Computed values

compound  symmetry  system  theory  remark  surface energy [J/m2]  experimental value
Cs2SnI6  Fm-3m  (111) surface, 6.7 Å film  PBEsol  -  0.06  -
(100) WTiO$_4$ surface  Pmn2$_1$, #31  8.5-Å-thick slab  PBEsol  -  1.37  -
(11$\bar{2}$0) PtAs surface  P6$_3$/mmc, #194  7.8-Å-thick slab  PBEsol  -  0.65  -
monoclinic Ge3SSeTe(010) surface  Cm  d_slab = 6.0 Å  PBE  -  0.29  -
(010) calcium diantimonide surface  P2$_1$/m, #11  4.3-Å-thick slab  PBE  -  0.47  -
(110) Cs$_2$Ga$_2$Br$_3$Cl$_3$ surface  Fmm2, #42  15.0-Å-thick slab  r2SCAN  doubtful: it includes the strain energy of another functional's geometry  0.15  -
(11$\bar{2}$0) CoCuSi$_4$ surface  R$\bar{3}$m, #166  7.7-Å-thick slab  PBEsol  -  1.32  -
(010) TaNbAs$_4$ surface  Cm, #8  10.1-Å-thick slab  LDA  doubtful: it includes the strain energy of another functional's geometry  1.92  -
(001) YInN$_2$ surface  I4$_1$/amd, #141  7.0-Å-thick slab  rVV10  doubtful: it includes the strain energy of another functional's geometry  1.18  -
(010) monoclinic hafnium(IV) oxide surface  P2$_1$/c, #14  5.2-Å-thick slab  MACE-MPA-0+D3(BJ) (machine-learned potential)  -  2.77  -
(010) Ni$_2$GeSi surface  Pmn2$_1$, #31  10.7-Å-thick slab  PET-OMat-S (machine-learned potential)  -  1.54  -
(010) Ta$_3$CN$_2$ surface  Amm2, #38  4.6-Å-thick slab  PBE  doubtful: it includes the strain energy of another functional's geometry  3.38  -
(001) rock-salt scandium(III) nitride surface  -  11.3-Å-thick slab  PBEsol  doubtful: it includes the strain energy of another functional's geometry  1.38  -
(110) columbium surface  Im$\bar{3}$m, #229  7.0-Å-thick slab  PBE  -  2.12  Nb (Im-3m): mean surface energy 2.1 J/m² (high temperature, near melting point)
(10$\bar{1}$0) 1T-platinum ditelluride surface  -  3.5-Å-thick slab  PET-MAD-S 1.6 (machine-learned potential)  -  0.34  -
(11$\bar{2}$0) cadmium metagermanate surface  R$\bar{3}$c, #167  5.3-Å-thick slab  PBEsol  -  0.70  -
(11$\bar{2}$0) Pb$_2$SnS$_2$Se surface  P3m1, #156  8.5-Å-thick slab  r2SCAN  doubtful: it includes the strain energy of another functional's geometry  0.24  -
(110) TaWMo surface  Fmm2, #42  5.3-Å-thick slab  PBE  -  3.09  -
(100) ferroelectric orthorhombic zirconium(IV) oxide surface  -  7.9-Å-thick slab  PBE  doubtful: it includes the strain energy of another functional's geometry  1.07  ZrO2 (monoclinic, P21/c): mean surface energy 1.9 J/m² (surface enthalpy, derived from experimental data)
(110) TiNbCN surface  P4/mmm, #123  4.4-Å-thick slab  PET-MAD-S 1.6 (machine-learned potential)  -  1.60  -
(010) Ta$_2$W$_2$Mo surface  Cm, #8  9.0-Å-thick slab  PBEsol  -  3.17  -
(110) lithium vanadium oxyfluoride surface  C2/m, #12  7.9-Å-thick slab  LDA  doubtful: it includes the strain energy of another functional's geometry  1.37  -
(11$\bar{2}$0) Ti$_2$CO surface  R$\bar{3}$m, #166  6.0-Å-thick slab  LDA  -  3.24  -
(11$\bar{2}$0) La$_2$Au$_2$SnAs surface  P$\bar{6}$m2, #187  4.7-Å-thick slab  PBE  -  0.77  -